DFT results

Task: estimate the HSE06 (partly with r2SCAN force constants) + T-matrix and Boltzmann transport result for an iron interstitial in 3C-CSi (space group No. 216) (defects of charge +2 at 1×10²⁰ cm⁻³, 300 K, single-mode relaxation time approximation, no scattering by free electrons or holes) (remark: the same calculation in r2SCAN missed its lab check on dopants that give free carriers; the defect's scattering is probably a little low; may not be converged in the phonon mesh).
Answer: frequency below which phonons carry 50% of the heat 3.1 THz and phonon mean free path at 50% cumulative thermal conductivity 900 nm

Task: estimate the HSE06 (partly with r2SCAN force constants) + T-matrix and Boltzmann transport result for a nitrogen interstitial in C (space group No. 227) (neutral charge state, 1 unpaired electron, defect concentration 1 × 10²⁰ cm⁻³, T = 300 K, RTA) (remark: the same calculation in r2SCAN missed its lab check; leaves out scattering by the defect's spin or reorientation; from a small supercell, whose images affect the defect strongly).
Answer: frequency below which phonons carry 50% of the heat 6.0 THz and phonon mean free path at 50% cumulative thermal conductivity 2000 nm

Task: estimate the HSE06 (partly with r2SCAN force constants) + T-matrix and Boltzmann transport result for a tellurium dopant on an arsenic site in cubic AsGa (defects of charge +1 at 1×10²⁰ cm⁻³, 300 K, single-mode relaxation time approximation, no scattering by free electrons or holes) (remark: the same calculation in r2SCAN missed its lab check on dopants that give free carriers; the defect's scattering is probably a little low).
Answer: frequency below which phonons carry 50% of the heat 1.6 THz and phonon mean free path at 50% cumulative thermal conductivity 210 nm

Q: What does r2SCAN + T-matrix and Boltzmann transport give for a nickel interstitial in c-BN (charge state +2, 2 unpaired electrons, free-carrier scattering neglected, defect concentration 1 × 10²⁰ cm⁻³, T = 300 K, RTA) (remark: this method missed its lab check on dopants that give free carriers; the defect's scattering is probably a little low; leaves out scattering by the defect's spin or reorientation; rough, as a distortion around the defect is nearly unstable)?
A: The frequency below which phonons carry 50% of the heat is 7.3 THz and the phonon mean free path at 50% cumulative thermal conductivity is 110 nm.

Task: estimate the HSE06 (partly with r2SCAN force constants) + T-matrix and Boltzmann transport result for a vacancy on the O sublattice of wurtzite OZn (space group No. 186) (defects of charge +2 at 1×10²⁰ cm⁻³, 300 K, single-mode relaxation time approximation, no scattering by free electrons or holes) (remark: the same calculation in r2SCAN missed its lab check on dopants that give free carriers; the defect's scattering is probably a little low; a lower structure may have been missed; this charge state may not be the stable one).
Answer: frequency below which phonons carry 50% of the heat 1.7 THz and phonon mean free path at 50% cumulative thermal conductivity 150 nm

Task: estimate the r2SCAN + T-matrix and Boltzmann transport result for a tantalum dopant on a gallium site in hexagonal GaN (defects of charge +2 at 1×10²⁰ cm⁻³, 300 K, single-mode relaxation time approximation, no scattering by free electrons or holes) (remark: this method missed its lab check on dopants that give free carriers; the defect's scattering is probably a little low).
Answer: frequency below which phonons carry 50% of the heat 2.0 THz and phonon mean free path at 50% cumulative thermal conductivity 660 nm

Q: What does PBEsol (partly with r2SCAN force constants) + T-matrix and Boltzmann transport give for an aluminum dopant on a magnesium site in rock-salt MgO (defects of charge +1 at 1×10²⁰ cm⁻³, 300 K, single-mode relaxation time approximation, no scattering by free electrons or holes) (remark: the same calculation in r2SCAN missed its lab check on dopants that give free carriers; the defect's scattering is probably a little low)?
A: The frequency below which phonons carry 50% of the heat is 6.1 THz and the phonon mean free path at 50% cumulative thermal conductivity is 36 nm.

Q: What does HSE06 (partly with r2SCAN force constants) + T-matrix and Boltzmann transport give for an aluminum dopant on an indium site in bixbyite In$_{2}$O$_{3}$ (space group No. 206) (S$_{6}$ In site, q = 0, 1×10²⁰ defects/cm³, at 300 K within the relaxation time approximation) (remark: the same calculation in r2SCAN missed its lab check)?
A: The frequency below which phonons carry 50% of the heat is 1.5 THz and the phonon mean free path at 50% cumulative thermal conductivity is 120 nm.

Q: What does r2SCAN + T-matrix and Boltzmann transport give for a nitrogen dopant on an oxygen site in corundum (Al$_{2}$O$_{3}$) (defects of charge -1 at 1×10²⁰ cm⁻³, 300 K, single-mode relaxation time approximation, no scattering by free electrons or holes) (remark: this method missed its lab check on dopants that give free carriers; the defect's scattering is probably a little low)?
A: The frequency below which phonons carry 50% of the heat is 4.8 THz and the phonon mean free path at 50% cumulative thermal conductivity is 56 nm.

Q: What does r2SCAN + T-matrix and Boltzmann transport give for a cobalt dopant on an indium site in cubic InP (space group No. 216) (charge state -1, 3 unpaired electrons, free-carrier scattering neglected, defect concentration 1 × 10²⁰ cm⁻³, T = 300 K, RTA) (remark: this method missed its lab check on dopants that give free carriers; the defect's scattering is probably a little low; leaves out scattering by the defect's spin or reorientation)?
A: The frequency below which phonons carry 50% of the heat is 1.3 THz and the phonon mean free path at 50% cumulative thermal conductivity is 590 nm.

Task: estimate the PBEsol (partly with r2SCAN force constants) + T-matrix and Boltzmann transport result for a phosphorus dopant on an oxygen site in GaInO$_{4}$Zn (space group No. 160) (ordered model, (3 Ga + 1 Zn)-coordinated O site, charge +1, P relaxed off the site, no free-carrier scattering, 1e20 defects/cm³, 300 K, relaxation-time approximation) (remark: the same calculation in r2SCAN missed its lab check on dopants that give free carriers; the defect's scattering is probably a little low; the real, disordered material conducts heat much less well).
Answer: frequency below which phonons carry 50% of the heat 1.3 THz and phonon mean free path at 50% cumulative thermal conductivity 280 nm

Task: estimate the PBEsol (partly with r2SCAN force constants) + T-matrix and Boltzmann transport result for a hydrogen interstitial in diamond cubic Si (defects of charge -1 at 1×10²⁰ cm⁻³, 300 K, single-mode relaxation time approximation, no scattering by free electrons or holes) (remark: the same calculation in r2SCAN missed its lab check on dopants that give free carriers; from a small supercell, whose images affect the defect strongly).
Answer: frequency below which phonons carry 50% of the heat 1.8 THz and phonon mean free path at 50% cumulative thermal conductivity 1200 nm

Q: What does HSE06 (partly with r2SCAN force constants) + T-matrix and Boltzmann transport give for Fe on B's site in cubic BAs (space group F-43m) (neutral, 1 unpaired electron, 1e20 defects/cm³, 300 K, relaxation-time approximation) (remark: the same calculation in r2SCAN missed its lab check; leaves out scattering by the defect's spin or reorientation; rough, as its spin state depends on the k-points)?
A: The frequency below which phonons carry 50% of the heat is 5.5 THz and the phonon mean free path at 50% cumulative thermal conductivity is 59 nm.

Task: estimate the r2SCAN + T-matrix and Boltzmann transport result for Na on Si's site in beta-Si3N4 (space group P63/m) (charge -3, no free-carrier scattering, 1e20 defects/cm³, 300 K, relaxation-time approximation) (remark: this method missed its lab check on dopants that give free carriers; the defect's scattering is probably a little low; this method makes the pure crystal's conductivity far too high).
Answer: frequency below which phonons carry 50% of the heat 2.6 THz and phonon mean free path at 50% cumulative thermal conductivity 440 nm

Task: estimate the PBEsol (partly with r2SCAN force constants) + T-matrix and Boltzmann transport result for a sodium dopant on a hafnium site in monoclinic HfO$_{2}$ (space group No. 14) (defects of charge -3 at 1×10²⁰ cm⁻³, 300 K, single-mode relaxation time approximation, no scattering by free electrons or holes) (remark: the same calculation in r2SCAN missed its lab check on dopants that give free carriers; the defect's scattering is probably a little low; the host's anharmonic force constants fit less well than usual).
Answer: frequency below which phonons carry 50% of the heat 2.1 THz and phonon mean free path at 50% cumulative thermal conductivity 37 nm